Simulation summary

V₃WCN₂ (Imm2), +2.4% (010) biaxial strain; MS1; D(E) averaged from about 0.2 eV below to about 0.2 eV above E_F: 0.595 states/eV per atom
nickel germanide (C2/m), +1% (001) biaxial strain; r2SCAN; D(E) averaged from about 0.2 eV below to about 0.2 eV above E_F: 0.373 states/eV per atom; elastic strain energy: 2.115 meV per atom; half-trace of the in-plane stress tensor (compression negative): 2.557 GPa
HfZnBi (I4/mmm), +4.5% shear strain between [110] and [001]; PBEsol; D(E) averaged from about 0.2 eV below to about 0.2 eV above E_F: 0.452 states/eV per atom; elastic strain energy: 5.083 meV per atom; σ_shear: 1.660 GPa
Fe₄Ni₂GaPb (P4̄m2); PBEsol; D(E) averaged from about 0.2 eV below to about 0.2 eV above E_F: 0.730 states/eV per atom; spin polarisation of the electronic states near the Fermi level: -32.14 %; maximum spin magnetic moment on a single atom: 2.651 μB